DFT results

DFT-PBEsol run on amorphous SiO2 with a surface OH density of 4.1 nm⁻², band of the C-H stretch of CH bonded to two C and Ru (4 modes per cell) at the reacting site before the step O-H* + O-Ru(EtCp)* → (O)2Ru* + EtCpH (earlier: Ru(EtCp)(dmpd) binds at O-H and loses dmpd as Hdmpd; dmpd = 2,4-dimethylpentadienyl), A_cell = 1.5 nm² (remark: one small patch, and a learned potential made the glass) finished: average length of the bonds undergoing the stretching vibration = 1.092 angstrom